{"formula": "Ba2Ca2Sn2As3P", "sg": "Cm", "xc": "MACE-MPA-0 (machine-learned potential)", "polycrystalline shear modulus in the Voigt-Reuss-Hill approximation [GPa]": 16.82, "Young's modulus E in the Hill approximation [GPa]": 43.49, "largest normal-mode wavenumber at the simulation cell's Brillouin-zone center [cm^-1]": 221.5, "excess enthalpy over a mechanical mixture of Cmc21 BaCaSnAs₂ and Cmc21 BaCaSnP₂ [meV per atom]": 6.529, "polycrystalline Poisson's ratio ν (Hill average)": 0.293, "longitudinal wave velocity of the polycrystalline aggregate [km/s]": 3.523}
{"formula": "orthorhombic La-Pt-Au-Al compound LaPtAuAl₅", "sg": "Imm2", "xc": "PET-OMat-S (machine-learned potential)", "volume [Å³/atom]": 19}
{"formula": "tetragonal Sr-Rh-Sn compound SrRhSn", "sg": "P4/nmm", "case": "(100) face, t_film = 11.2 Å", "xc": "PBEsol", "work function φ [eV]": 3.1}
{"formula": "monoclinic HfZr₂TiN₄ (hafnium zirconium titanium nitride)", "sg": "C2/m", "case": "(010) face, t_film = 7.9 Å", "xc": "HSE06", "average DOS within approximately ±0.2 eV of the Fermi level [states/eV per atom]": 0.336}
{"formula": "Sr2SnSb2", "sg": "P4/mbm", "xc": "r²SCAN", "formation energy [eV per atom]": -0.8}
{"formula": "monoclinic MgLa₂PtO₆ (magnesium lanthanum platinum oxide)", "sg": "P2₁/c", "case": "(010) face, t_film = 11.3 Å", "xc": "EV93", "computed electronic band gap [eV]": 0.7}
{"formula": "rhombohedral Y₄Sc₃InN₈ (yttrium scandium indium nitride)", "sg": "R3m", "xc": "r²SCAN", "lattice parameter a [Å]": 3.348, "lattice constant c [Å]": 65.07}
{"formula": "tetragonal LiUN₂ (lithium uranium nitride)", "sg": "I4₁/amd", "case": "(001) face, t_film = 11.0 Å", "xc": "TASK", "net magnetic moment μ [μ_B/atom]": 0.2}
{"formula": "NaSrRu2O6", "sg": "Pmc21", "case": "neutral Sr vacancy, 40-atom cell, from the pure elements", "xc": "PET-OMat-S (machine-learned potential)", "energy of formation [eV]": 6.3}
{"formula": "tetragonal BeCd₂SeTe₂", "sg": "I-4m2", "case": "(100) face, t_film = 8.5 Å", "xc": "rev-vdW-DF2", "computed electronic band gap [eV]": 1.3}
{"formula": "tetragonal UCoAs₂ (uranium cobalt arsenide)", "sg": "P4/nmm", "xc": "r²SCAN", "average DOS within approximately ±0.4 eV of the Fermi level [states/eV per atom]": 0.921, "near-EF spin polarization [%]": 42.71, "largest local magnetic moment (spin contribution) [μ_B]": 1.681}
{"formula": "tetragonal Ti-Co-Zn compound Ti₂CoZn", "sg": "P4/mmm", "xc": "PET-OMat-S (machine-learned potential)", "lowest Γ-point phonon frequency excluding acoustic modes (imaginary reported as negative) [cm^-1]": 116.9}
{"formula": "triclinic MgV₄O₁₀ (magnesium vanadium oxide)", "sg": "P-1", "case": "neutral vanadium vacancy (6-fold site), supercell of 30 atoms", "xc": "B3LYP", "computed max. energy gap near EF [eV]": 3.439, "computed energy gap between occupied and unoccupied states [eV]": 3.439, "total spin magnetic moment of the cell [μ_B]": 1, "largest local magnetic moment (spin contribution) [μ_B]": 0.496}
{"formula": "monoclinic Co-Ag-Cu compound Co₂Ag₂Cu", "sg": "C2/m", "case": "(001) face, t_film = 5.5 Å", "xc": "EAM (force field)", "E_surf [J/m²]": 1.2}
{"formula": "orthorhombic ScCoP (scandium cobalt phosphide)", "sg": "Pnma", "case": "(010) face, t_film = 7.4 Å", "xc": "r2SCAN+rVV10", "remark": "doubtful: the gap is so narrow that the bands may be crossed or inverted", "computed minimum vertical band gap [eV]": 0.102}
{"formula": "tetragonal Fe₃B₂ (iron boride)", "sg": "P4/mbm", "case": "(101) face, t_film = 5.0 Å", "xc": "HSE06", "computed electronic band gap [eV]": 0.0}
{"formula": "orthorhombic HfTi₇C₂N₂", "sg": "Pmm2", "case": "neutral Ti vacancy (site 2 of 5), 36-atom supercell, referenced to the pure elements", "xc": "PBEsol", "energy of formation [eV]": 4.3}
{"formula": "monoclinic RbKAuSb (rubidium potassium gold antimonide)", "sg": "P2₁/m", "case": "neutral K vacancy, 32-atom supercell, referenced to the pure elements", "xc": "LDA", "remark": "doubtful: it includes the strain energy of another functional's geometry", "energy of formation [eV]": 1.7}
{"formula": "cubic La₂AuGe (lanthanum gold germanide)", "sg": "Fm-3m", "xc": "r²SCAN", "lattice parameter a [Å]": 7.548, "theoretical density [g/cm³]": 8.455, "mean NN distance [Å]": 3.268, "min. internuclear distance [Å]": 3.268}
{"formula": "orthorhombic Y₂MnSe₂S₂", "sg": "Imma", "xc": "HSE06", "largest local magnetic moment (spin contribution) [μ_B]": 4.471}
{"formula": "monoclinic PdGeS₂Se", "sg": "C2/m", "xc": "rev-vdW-DF2", "formation energy [eV per atom]": -0.4}
{"formula": "hexagonal Mg₃CuAl₃Ge₂ (magnesium copper aluminum germanide)", "sg": "P-62m", "xc": "r²SCAN", "reflectance (589 nm) [%]": 65.88, "refractive index at 589 nm": 4.327, "k at 589 nm": 4.728, "refractive index at 193 nm": 0.546, "k at 193 nm": 2.342}
{"formula": "Ga5PAs3Sb", "sg": "R3m", "case": "(11-20) surface, 8.1 Å film", "xc": "WC", "IP [eV]": 4.9}
{"formula": "monoclinic Sc₈Se₃S₄", "sg": "C2/m", "case": "neutral native Se interstitial, 30-atom supercell, referenced to the pure elements", "xc": "r²SCAN", "energy of formation [eV]": -3.8}